Computed values

Task: estimate the r2SCAN result for orthorhombic WMoC in Pca2_1.
Answer: modulus of rigidity (G) 166.8 GPa and Young's modulus E 428 GPa